We ran CCSD(T)//ωB97X-D3(BJ) on the gas-phase ligand exchange NbCl5 + SiH2Cl2 → NbHCl4 + SiHCl3 (remark: not checked against measurements) and found that its reaction enthalpy at 298 K is 8.9 kJ/mol.

We ran r2SCAN-D4//PBE0-D3(BJ) on the gas-phase reaction Sb(OEt)3 → SbH(OEt)2 + MeCHO (remark: not checked against measurements) and found that its reaction enthalpy at 298 K is 122.4 kJ/mol.

We ran ωB97M-V//ωB97X-D3(BJ) on the silyl-transfer reaction ZnCl2 + SiH2Cl2 → Zn(SiHCl2)Cl + HCl in the gas phase (remark: not checked against measurements) and found that its reaction enthalpy at 298 K is 92.2 kJ/mol, its Gibbs energy of reaction at 100 °C and 1 bar is 90.5 kJ/mol, its Gibbs energy of reaction at 200 °C and 1 bar is 90.4 kJ/mol, its Gibbs energy of reaction at 300 °C and 1 bar is 90.3 kJ/mol and its Gibbs energy of reaction at 400 °C and 1 bar is 90.2 kJ/mol.

We ran r2SCAN-D4//PBE0-D3(BJ) on the gas-phase reaction ZnH(OH) → Zn + H2O (remark: not checked against measurements) and found that its reaction enthalpy at 298 K is 49.5 kJ/mol.

When the gas-phase reaction TeH(iBu) → TeH2 + Me2C=CH2 is calculated with CCSD(T)//PBE0-D3(BJ) (remark: not checked against measurements), the reaction enthalpy at 298 K is 76.2 kJ/mol.

When the gas-phase reaction of W(CO)5 with NH3 giving the oxidative-addition product WH(NH2)(CO)5 is calculated with ωB97M-V//ωB97X-D3(BJ) (remark: this method missed its lab check on transition metals' reaction enthalpies), the reaction enthalpy at 298 K is -10.1 kJ/mol, the Gibbs energy of reaction at 100 °C and 1 bar is 39.9 kJ/mol, the Gibbs energy of reaction at 200 °C and 1 bar is 53.1 kJ/mol, the Gibbs energy of reaction at 300 °C and 1 bar is 65.9 kJ/mol and the Gibbs energy of reaction at 400 °C and 1 bar is 78.5 kJ/mol.

When the gas-phase reaction BMe2Et → BHMe2 + C2H4 is calculated with PBE0-D3(BJ) (remark: not checked against measurements), the reaction enthalpy at 298 K is 152.5 kJ/mol and the reaction entropy at 298 K and 1 bar is 153 J/(mol K).

We ran PBE0-D3(BJ) on the gas-phase reaction MoOCl2 → MoOCl + Cl and found that its reaction enthalpy at 298 K is 426.9 kJ/mol and its reaction entropy at 298 K and 1 bar is 130 J/(mol K).

When the gas-phase reaction RuO4 + Si(OH)(CH3)(OSiH3)2 → RuO3(OSi(CH3)(OSiH3)2)(OH) (second reactant: a molecular model of a silanol beside a methyl; surface modeled: a low-k organosilicate) is calculated with r2SCAN-D4//ωB97X-D3(BJ) (remark: not checked against measurements; a species has a lower, rearranged form), the reaction enthalpy at 298 K is 79.7 kJ/mol.

We ran ωB97M-V//ωB97X-D3(BJ) on the gas-phase addition MoO2(acac)2 + NH3 → MoO(acac)2(NH2)(OH) (acac: acetylacetonate) (remark: not checked against measurements) and found that its reaction enthalpy at 298 K is 68.9 kJ/mol, its Gibbs energy of reaction at 100 °C and 1 bar is 127.1 kJ/mol, its Gibbs energy of reaction at 200 °C and 1 bar is 142.2 kJ/mol, its Gibbs energy of reaction at 300 °C and 1 bar is 156.9 kJ/mol and its Gibbs energy of reaction at 400 °C and 1 bar is 171.3 kJ/mol.

When the gas-phase reaction Si5H12 + HF → Si(SiH3)3F + SiH4 is calculated with PBE0-D3(BJ) (remark: not checked against measurements), the reaction enthalpy at 298 K is -65.4 kJ/mol and the reaction entropy at 298 K and 1 bar is 6 J/(mol K).

When gas-phase ligand exchange between WO2Cl2 and AlI3 to form WO2ClI and AlClI2 is calculated with r2SCAN-D4//ωB97X-D3(BJ) (remark: not checked against measurements), the reaction enthalpy at 298 K is -5.8 kJ/mol.